Y2RuNi3P4 (P-4m2), S substituting for P (site 2 of 3), 1 in 16
functional: PET-OMAD-S (machine-learned potential)
energy of substitution: 0.31 eV

Cu<sub>7</sub>PtAu (Imm2)
functional: EAM (force field)
G<sub>VRH</sub>: 31.53 GPa
Young's modulus (Voigt–Reuss–Hill average): 85.65 GPa
max. Γ phonon freq. (computed cell): 233.1 cm⁻¹
ΔH<sub>mix</sub> relative to Pt<sub>8</sub>Au (Immm) and Cu<sub>8</sub>Au (Immm): -45.97 meV atom⁻¹
Voigt-Reuss-Hill Poisson ratio ν<sub>VRH</sub>: 0.358
longitudinal sound velocity v<sub>l</sub> (polycrystalline): 3.397 km/s

CaCo<sub>2</sub>SiP (I4mm), rhodium replacing cobalt (RhCo), substituted fraction x = 1/10
functional: SevenNet-0 (machine-learned potential)
energy of substitution: -0.47 eV

Fe3C (P6322), neutral Fe vacancy, 24-atom cell
functional: HISS
electronic density of states near the Fermi level (within about 0.4 eV): 0.199 states/eV per atom
spin polarisation of the electronic states near the Fermi level: -32.56 %
total spin moment per cell: 45.69 μ_B
highest spin magnetic moment among all atomic sites: 2.986 μ_B

TaV<sub>5</sub>C<sub>4</sub> (C2/m), (100)-oriented surface, 12.3 Å thick film
functional: DFT-PBEsol
surface energy γ: 2.63 J/m^2

InGaSeTe, antimony replacing selenium (SbSe) in a sheet, substituted fraction x = 1/9
functional: DFT (r2SCAN)
theoretical largest eigenvalue gap in the neighborhood of the Fermi level: 1.064 eV
theoretical energy separation between the highest filled and lowest empty states: 0.000 eV

TiNbMo2N4 (P-6m2)
functional: DFT-PBEsol
bulk modulus K: 344 GPa

Co<sub>2</sub>PdAu<sub>5</sub>Ni<sub>6</sub> (C2)
functional: DFT-PBEsol
volume per atom: 13.2 Å³ per atom

In<sub>2</sub>SnMoO<sub>8</sub> (Cmmm)
functional: SCAN+rVV10
electron band mass: 0.62 m₀

NbNiAl2 (I-4m2), Cd substituting for Al (site 2 of 2), 10% Cd
functional: DFT (r2SCAN)
electronic density of states near the Fermi level (within about 0.4 eV): 0.704 states/eV per atom

CaAu<sub>4</sub>Ag<sub>2</sub> (I4/mmm), neutral vacancy on the gold sublattice (VAu), cell size N<sub>atoms</sub> = 28
functional: DFT (r2SCAN)
mean outward relaxation of the nearest neighbours around the defect: -0.041 angstrom
maximum host-atom displacement: 0.126 angstrom

YCuZn (P31m)
functional: DFT (r2SCAN)
electronic density of states near the Fermi level (within about 0.4 eV): 0.656 states/eV per atom

KGeH3 (Pmn21), neutral H vacancy (site 2 of 2), 40-atom cell, from the pure elements
functional: DFT (LDA)
remark: doubtful: it includes the strain energy of another functional's geometry
defect formation energy: 1.21 eV

Ca<sub>2</sub>ZrO<sub>4</sub> (Pbam), phosphorus replacing oxygen (PO) (5-fold site), substituted fraction x = 1/16
functional: hybrid DFT (HSE06)
energy of substitution: 7.85 eV

Ti<sub>2</sub>Ni (Fd-3m)
functional: PET-OMat-S (machine-learned potential)
enthalpy of formation: -0.28 eV atom⁻¹
experiment: formation enthalpy = -83.68 kJ/mol (298 K)

Co<sub>4</sub>Ni<sub>3</sub>Cu<sub>3</sub> (P3m1)
functional: DFT-PBEsol
enthalpy of formation: 0.05 eV atom⁻¹

Li<sub>2</sub>TlAlSe<sub>4</sub> (I-4), neutral vacancy on the lithium sublattice (VLi) (site 1 of 2), 32-site supercell, all Δμ = 0 relative to the elemental phases
functional: SOGGA
remark: doubtful: it includes the strain energy of another functional's geometry
defect formation energy: 3.30 eV

Ag4SnSb (P4/mmm), (110) surface, 10.5 Å film
functional: vdW-DF3-opt1
remark: doubtful: it includes the strain energy of another functional's geometry
surface energy γ: 0.58 J/m^2

CuCoNiS4 (Imma), neutral V_Cu defect, cell size N_atoms = 28
functional: DFT-PBEsol
electronic density of states near the Fermi level (within about 0.4 eV): 0.469 states/eV per atom

Ba4HfSn3O12 (R-3m)
functional: DFT (r2SCAN)
mass density: 6.978 g cm⁻³
mean distance to the closest neighbouring atom: 2.210 angstrom
unit cell dimension a: 5.935 angstrom
unit-cell parameter c: 29.87 angstrom
average distance from Sn to its 6 nearest neighbors: 2.080 angstrom

ZrTi2AgN (P4/mmm), neutral V_Ti defect, vs. pure elements, 30 atoms/cell
functional: DFT (r2SCAN)
defect formation energy: 2.11 eV

Ta<sub>2</sub>PdC (R-3m), neutral nitrogen interstitial (N<sub>i</sub>), cell size N<sub>atoms</sub> = 28
functional: DFT-PBEsol
electronic density of states near the Fermi level (within about 0.4 eV): 0.501 states/eV per atom

GeBi<sub>2</sub>Se<sub>4</sub> (R-3m), sheet, 1-layer-thick film
functional: r2SCAN+rVV10
cleaving energy: 0.30 J/m^2

Ir<sub>2</sub>Ni<sub>3</sub>Cu<sub>3</sub>Al<sub>8</sub> (P4mm), neutral vacancy on the copper sublattice (VCu) (next to 8 Al, 5 Cu and 1 Ni), cell size N<sub>atoms</sub> = 32
functional: hybrid DFT (HSE06)
electronic density of states near the Fermi level (within about 0.4 eV): 0.272 states/eV per atom

TiSiC2 (R3m), (11-20) surface, 6.3 Å film
functional: DFT-PBEsol
remark: doubtful: the cells may differ in a second way, such as a distortion that only some of them made, so their differences needn't come from the stated change
valence band maximum below the vacuum level: 4.38 eV

AlB2-type titanium diboride, lead replacing titanium (PbTi), dopant: Pb, 25%
functional: hybrid DFT (HSE06)
electronic density of states near the Fermi level (within about 0.4 eV): 0.192 states/eV per atom

Ta2VO6 (P-31m), neutral H interstitial, 27-atom cell
functional: DFT (r2SCAN)
total spin moment per cell: 8 μ_B
highest spin magnetic moment among all atomic sites: 2.570 μ_B

Y<sub>2</sub>GaAu (Amm2)
functional: DFT-PBEsol
remark: doubtful: the cell and its end members may not have kept one structure
ΔH<sub>mix</sub> relative to YGa (Cmcm) and YAu (Cmcm): 25.61 meV atom⁻¹

AgC<sub>2</sub>N<sub>2</sub>H<sub>4</sub>S (P-1), neutral vacancy on the hydrogen sublattice (VH) (site 1 of 4), cell size N<sub>atoms</sub> = 60
functional: HISS
theoretical largest eigenvalue gap in the neighborhood of the Fermi level: 2.445 eV
theoretical energy separation between the highest filled and lowest empty states: 2.426 eV
total spin moment per cell: 1 μ_B
highest spin magnetic moment among all atomic sites: 0.295 μ_B

Hf<sub>4</sub>GeC<sub>2</sub>P (P-6m2)
functional: hybrid DFT (HSE06)
electronic density of states near the Fermi level (within about 0.4 eV): 0.249 states/eV per atom

MgYPd<sub>4</sub>Sn<sub>2</sub> (R-3m), (10-10)-oriented surface, 6.7 Å thick film
functional: DFT-PBEsol
surface energy γ: 1.32 J/m^2

CrRh<sub>3</sub> (P6<sub>3</sub>/mmc)
functional: PBEsol+DMFT
maximum dynamically screened moment of a d shell in the paramagnetic state: 1.226 μ_B
largest unscreened (instantaneous) d-shell local moment: 2.511 μ_B
m*/m<sub>band</sub>: 1.681